DFT results

With a collision-limit estimate on CCSD(T)//PBE0-D3(BJ), we obtain for the gas-phase reaction Be(OMe)2 → Be(OMe) + OMe (remark: not checked against measurements) a log10 of an upper bound on the high-pressure rate constant in s⁻¹ at 200 °C of -39.8, a log10 of an upper bound on the high-pressure rate constant in s⁻¹ at 300 °C of -29.9 and a log10 of an upper bound on the high-pressure rate constant in s⁻¹ at 400 °C of -22.8.

With a collision-limit estimate on ωB97M-V//PBE0-D3(BJ), we obtain for the gas-phase reaction Sc(SiMe3)3 → Sc(SiMe3)2 + SiMe3 (remark: not checked against measurements) a log10 of an upper bound on the high-pressure rate constant in s⁻¹ at 200 °C of -3.3, a log10 of an upper bound on the high-pressure rate constant in s⁻¹ at 300 °C of 0.8 and a log10 of an upper bound on the high-pressure rate constant in s⁻¹ at 400 °C of 3.6.